First-principles data

Formula; Symmetry; Case; Method; Near-Fermi-level density of states (DOS, window half-width ≈ 0.4 eV) [states/eV per atom]
Pt8In2P; Cmmm; substitutional Ga impurity at the In site, 1-in-6 replacement; r2SCAN; 0.437